Computed values

compound	case	method	remark	result
a free-standing (112) film of 8 cation layers cut from tetragonal (P42/nmc) HfO2	indexed on a 3.6 × 3.6 × 5.2 Å cell, at -1.5% biaxial strain, bare	HSE06 on r2SCAN+rVV10 geometries	not checked against measurements; it may have no barrier to the lower form; only metastable	surface energy (mean of both faces, relative to the equally strained crystal) 1.60 J/m²; energy relative to the bulk monoclinic (P21/c) phase without strain 610.7 meV per cation; magnitude of the difference between its faces' vacuum levels 0.00 eV
free-standing ZrO2 slab (parent phase: tetragonal P42/nmc, orientation: (110), cation layers: 6)	indexed on a 3.6 × 3.6 × 5.2 Å cell, bare	one-shot HSE06 on r2SCAN+rVV10 orbitals and geometries	not checked against measurements; it may have no barrier to the lower form; only metastable	surface energy (mean of both faces) 1.78 J/m²; energy relative to the bulk monoclinic (P21/c) phase 587.8 meV per cation
freestanding (100)-oriented antipolar Pbca Hf0.5Zr0.5O2 thin film with a thickness of 4 cation layers	indexed on a 10.0 × 5.2 × 5.1 Å cell, Hf and Zr in alternate planes, bare	r2SCAN on r2SCAN+rVV10 geometries	not checked against measurements	surface energy (mean of both faces) 1.98 J/m²; energy relative to the bulk monoclinic (P21/c) phase 859.8 meV per cation; energy of the crystal that it was cut from relative to the bulk monoclinic (P21/c) phase 40.9 meV per cation; magnitude of the difference between its faces' vacuum levels 0.00 eV
free-standing wz-GaN(11-20) (bulk space group P6_3mc, thickness of 10 cation layers)	with 1 HF taken up on each face per 29 Å² cell	one-shot HSE06 on r2SCAN+rVV10 orbitals and geometries	not checked against measurements	surface energy (mean of both faces, relative to the crystal and free HF at 0 K) 0.61 J/m²; energy relative to the bulk wurtzite (P63mc) phase and free HF at 0 K 108.8 meV per cation; energy change from the bare film (per HF taken up, negative if favorable) -2.259 eV